| compound | space group | system | functional | remark | density of broken bonds [per nm²] | longitudinal elastic stiffness along the plane's normal [GPa] |
|---|---|---|---|---|---|---|
| SiTi | Pnma | cleavage along the (010) plane, FeB structure type (axes b < c < a), 1.82 Å gap between the cut planes, mixed Ti/Si termination on both surfaces | r²SCAN | - | 30.8 | 289 |
| NiSi | Pnma | cleavage along the (100) plane, structure type: MnP, cell edges: b < a < c, plane spacing at cut: 0.73 Å, termination: Si (both sides) | r²SCAN | - | 43.0 | 309 |
| PTa | I41md | cleavage along the (001) plane, NbAs-type lattice, fracture surfaces ending in Ta and P respectively, their top layers 1.90 Å apart in the bulk | r²SCAN | - | 18.1 | 312 |
| CuPd | Pm-3m | cleavage on the (100) plane, cut between atomic planes 1.49 Å apart, with Cu outermost on one side and Pd on the other | r²SCAN | - | 67.6 | 199 |
| Pb | Fm-3m | cleavage on the (110) plane, cut between atomic planes 1.77 Å apart | r²SCAN | - | 34.0 | 63 |
| Ti | P63/mmc | cleavage along the (10-11) plane, cleaved between atomic layers spaced 1.86 Å apart | r²SCAN | in r2SCAN the structure is unstable, or nearly so, even before it's strained | 45.1 | 187 |
| PbSe | Fm-3m | cleavage along the (110) plane, cleavage across an interplanar gap of 2.18 Å, exposing Pb and Se atoms on each side | r²SCAN | - | 14.8 | 89 |
| Cu3Sn | Pmmn | cleavage along the (001) plane, D0ₐ-type (b < c < a), symmetric Sn termination, cut across a 1.51 Å interplanar gap | r²SCAN | - | 51.2 | 154 |